DFT results

formula  symmetry  system  functional  remark  result  experimental value
cubic Pt6MgSrO8  Pm-3  fixed CaMgPt6O8 cell  GGA-PBE  doubtful  density of electronic states g(E) within roughly 0.4 eV on either side of the Fermi level 0.223 states/eV per atom  -
TiV4Si3  I4/mcm  +2.4% biaxial strain in the (001) plane  LDA  doubtful: the average over energy may be far from the value at the Fermi level itself, and can even change the other way  density of electronic states g(E) within roughly 0.4 eV on either side of the Fermi level 0.787 states/eV per atom  -
LaFe3Si2  P6/mmm  spins ferromagnetic  r²SCAN  -  density of electronic states g(E) within roughly 0.4 eV on either side of the Fermi level 0.865 states/eV per atom; spin polarisation of the electronic states near the Fermi level -24.76 %; highest spin magnetic moment among all atomic sites 2.206 Bohr magnetons  -
monoclinic TaTiSi2  Pm  at 7.5 GPa  r²SCAN  -  density of electronic states g(E) within roughly 0.4 eV on either side of the Fermi level 0.481 states/eV per atom  -
monoclinic Ta5Hf2N7  C2/m  -  r²SCAN  -  density of electronic states g(E) within roughly 0.4 eV on either side of the Fermi level 0.335 states/eV per atom  -
TaWSe4  Pmmn  -  PBE+D3(BJ)  doubtful  density of electronic states g(E) within roughly 0.4 eV on either side of the Fermi level 0.450 states/eV per atom  -
orthorhombic CrZr5N6  Pmmm  -  GGA-PBEsol  -  density of electronic states g(E) within roughly 0.4 eV on either side of the Fermi level 0.334 states/eV per atom; spin polarisation of the electronic states near the Fermi level 5.01 %; highest spin magnetic moment among all atomic sites 2.267 Bohr magnetons  -
rhombohedral MnZnSSe  R3m  -  PBE+rVV10L  -  density of electronic states g(E) within roughly 0.4 eV on either side of the Fermi level 0.223 states/eV per atom; highest spin magnetic moment among all atomic sites 4.128 Bohr magnetons  -
B2 AuMn  Pm-3m  +3% isotropic strain within the (111) plane  GGA-PBE  -  density of electronic states g(E) within roughly 0.4 eV on either side of the Fermi level 0.588 states/eV per atom; highest spin magnetic moment among all atomic sites 3.865 Bohr magnetons; strain energy per atom 20.79 meV atom⁻¹; mean in-plane normal stress in the tension-positive convention 6.324 GPa  unstrained AuMn (body-centred tetragonal, c/a < 1, P4/mmm): ordered moment = 4.2 μB (for Mn)
PtNi6  C2/m  no spin  GGA-PBE  doubtful  density of electronic states g(E) within roughly 0.4 eV on either side of the Fermi level 2.104 states/eV per atom  -
rhombohedral W2Ba3O8  R-3m  -  r²SCAN  doubtful  density of electronic states g(E) within roughly 0.4 eV on either side of the Fermi level 0.604 states/eV per atom  -
RbTa2O5  Pmmn  on the lattice of RbV2O5  r²SCAN  -  density of electronic states g(E) within roughly 0.4 eV on either side of the Fermi level 0.193 states/eV per atom  -
trigonal Nb2W2SSe7  P3m1  -  GFN1-xTB (tight binding)  -  density of electronic states g(E) within roughly 0.4 eV on either side of the Fermi level 0.554 states/eV per atom  -
rhombohedral V2Ti2Ta3C7  R-3m  -  GGA-PBE  -  density of electronic states g(E) within roughly 0.4 eV on either side of the Fermi level 0.352 states/eV per atom  -
trigonal Al6N5P  P3m1  +1% isotropic strain within the (0001) plane  GGA-PBE  -  density of electronic states g(E) within roughly 0.4 eV on either side of the Fermi level 0.059 states/eV per atom  -
WMoN2  P3m1  -  r²SCAN  -  density of electronic states g(E) within roughly 0.4 eV on either side of the Fermi level 0.360 states/eV per atom  -
monoclinic Fe3Pd  C2/m  -  PW91  not the ground state  density of electronic states g(E) within roughly 0.4 eV on either side of the Fermi level 1.458 states/eV per atom; highest spin magnetic moment among all atomic sites 2.307 Bohr magnetons  -
orthorhombic WV3O8  Cmmm  -  GGA-PBEsol  -  density of electronic states g(E) within roughly 0.4 eV on either side of the Fermi level 0.499 states/eV per atom; spin polarisation of the electronic states near the Fermi level 51.58 %; highest spin magnetic moment among all atomic sites 1.057 Bohr magnetons  -
tetragonal Al8Mn4Lu  I4/mmm  -  r²SCAN  -  density of electronic states g(E) within roughly 0.4 eV on either side of the Fermi level 0.549 states/eV per atom  -
monoclinic NiPt7Ge2Si6  Pm  +1.6% uniaxial deformation along [100]  r2SCAN+rVV10  -  density of electronic states g(E) within roughly 0.4 eV on either side of the Fermi level 0.250 states/eV per atom  -
MgZn  P63/mmc  +1.2% uniaxial strain along [0001]  GGA-PBE  -  density of electronic states g(E) within roughly 0.4 eV on either side of the Fermi level 0.337 states/eV per atom; longitudinal stress in uniaxial tension (+) or compression (−) 0.459 GPa  -
cubic Co3N4  Fd-3m  -  GGA-PBEsol  -  density of electronic states g(E) within roughly 0.4 eV on either side of the Fermi level 0.767 states/eV per atom  -
cubic MnS2  Pa-3  -  GGA-PBEsol  -  density of electronic states g(E) within roughly 0.4 eV on either side of the Fermi level 0.649 states/eV per atom; spin polarisation of the electronic states near the Fermi level -95.04 %; highest spin magnetic moment among all atomic sites 1.094 Bohr magnetons  MnS2 (pyrite, Pa-3): ordered moment = 5 μB (for Mn)
rhombohedral Sn2CuAu  R3  -  LDA  -  density of electronic states g(E) within roughly 0.4 eV on either side of the Fermi level 0.374 states/eV per atom  -